[r2SCAN meta-GGA] Sc4TaRu5 (P4/mmm), (215) face: surface energy = 2.40 J/m2
[r2SCAN+rVV10] Ac3AlS6 (Cmc2_1), (221) face: surface energy = 0.69 J/m2
[r2SCAN meta-GGA] Ba2PdGa7 (P-4m2), (001) face: surface energy = 0.84 J/m2
[r2SCAN meta-GGA] Hf8Ni4N (Imma), (112) face, spin-paired calculation: surface energy = 2.22 J/m2
[r2SCAN+rVV10] Nb8Ru (Fmmm), (011) face: surface energy = 2.91 J/m2
[r2SCAN meta-GGA] FeC3O3S (P-1), (100) face, spin-paired calculation: surface energy = 0.03 J/m2
[r2SCAN+rVV10] Ga4GeSb2Se (I-42m), (211) face: surface energy = 0.76 J/m2
[r2SCAN+rVV10] Al4SiO8 (P-1), (001) surface (remark: may be polar): surface energy = 1.81 J/m2
[r2SCAN meta-GGA] Sr3CrS5 (P63/mcm), (11-20) surface: surface energy = 0.64 J/m2
[r2SCAN meta-GGA] CaFeF5 (P2_1/c), (001) face: surface energy = 0.46 J/m2
[r2SCAN meta-GGA] PdVO4 (I4_1md), (100) face: surface energy = 0.24 J/m2
[r2SCAN+rVV10] Y3ZrO6 (R-3), (11-20) face (remark: may be polar): surface energy = 1.23 J/m2
[r2SCAN+rVV10] RbHg2In4 (I4/mmm), (310) face: surface energy = 0.38 J/m2
[r2SCAN meta-GGA] MoFe2 Laves phase (P6_3/mmc), (11-22) face: surface energy = 2.65 J/m2
[r2SCAN+rVV10] As4S4 (C2/c), (001) face: surface energy = 0.17 J/m2
[r2SCAN meta-GGA] BiMg2O2(AsO4) (Cmcm), (201) face: surface energy = 0.90 J/m2
[r2SCAN meta-GGA] WNi6Al (P4/mmm), (001) face, spin-paired calculation: surface energy = 2.35 J/m2
[r2SCAN meta-GGA] Be2SnSiAs4 (I-4), (114) face (remark: may be polar): surface energy = 0.98 J/m2
[r2SCAN meta-GGA] Gd2MoO6 (C2/c), (110) surface: surface energy = 0.89 J/m2
[r2SCAN meta-GGA] Ti3Pt2Zn (P-3m1), (11-20) face: surface energy = 1.82 J/m2
[r2SCAN meta-GGA] monoclinic AlNbO4 (C2/m), (110) surface: surface energy = 0.98 J/m2
[r2SCAN meta-GGA] KBaBi2O6 (I-42m), (101) face: surface energy = 0.86 J/m2
[r2SCAN meta-GGA] Cu2ZnSnSeS3 (Cm), (001) face: surface energy = 0.39 J/m2
[r2SCAN meta-GGA] Ru2Al3 (I4/mmm), (001) surface: surface energy = 1.34 J/m2
[r2SCAN meta-GGA] Nb2C (P-3m1), (0001) face: surface energy = 2.62 J/m2
[r2SCAN meta-GGA] Sr4Fe4O11 (Cmmm), (221) face (remark: may be polar): surface energy = 1.12 J/m2
[r2SCAN meta-GGA] BaTe4O9 (C2/c), (001) face: surface energy = 0.49 J/m2
[r2SCAN meta-GGA] Y5Ir4Ge10 (P4/mbm), (310) face: surface energy = 1.42 J/m2
[r2SCAN+rVV10] Hg5Pb (Pmmn), (121) face: surface energy = 0.50 J/m2
[r2SCAN+rVV10] Pa3Au4Zn2 (C2/m), (100) surface: surface energy = 1.74 J/m2
[r2SCAN meta-GGA] Pd5Al3 (Pbam), (041) surface: surface energy = 1.53 J/m2
[r2SCAN+rVV10] TaSb3O7 (P1), (110) surface: surface energy = 0.47 J/m2